DFT results

PBE gives hafnium diselenide (space group Pa$\bar{3}$, cubic) (pressurized to 2 GPa) (remark: doubtful: it includes the strain energy of another functional's geometry) an enthalpy relative to the 1T phase of 290.6 meV per atom.